rev-vdW-DF2 run on NbWS3Te (No. 156), neutral W_Nb center, under +0.8% of biaxial strain in the (0001) plane (on the ordered crystal's own axes), 24-atom cell, from the pure elements finished: defect formation energy = 0.8 eV
r²SCAN run on diamond (C), neutral C_i center, 54-atom cell, from the pure elements finished: defect formation energy = 12.3 eV
DFT-LDA run on Zn2NCl (No. 156), neutral Cl_i center, under +2% of biaxial strain in the (0001) plane (on the ordered crystal's own axes), 36-atom cell, from the pure elements (remark: doubtful: it includes the strain energy of another functional's geometry) finished: defect formation energy = 0.2 eV
GGA-PBEsol run on TiNbCN (No. 160), neutral C_i center, 28-atom cell, from the pure elements finished: defect formation energy = 4.5 eV
r²SCAN+D3(BJ)+SOC run on HfZrC2 (No. 166), neutral V_Hf center, 28-atom cell, from the pure elements finished: defect formation energy = 10.1 eV
revPBE+D3(BJ) run on tetragonal CsAuBr3, neutral V_Cs center, 30-atom cell, from the pure elements (remark: doubtful: it includes the strain energy of another functional's geometry) finished: defect formation energy = 5.2 eV
GGA-PBE run on spinel Sn3N4, neutral V_Sn center (6-fold site), 28-atom cell, N-rich finished: defect formation energy = 7.4 eV
PBE+D3(BJ) run on Cd2I3Cl (No. 166), neutral Cl_I center, 24-atom cell, from the pure elements finished: defect formation energy = -0.4 eV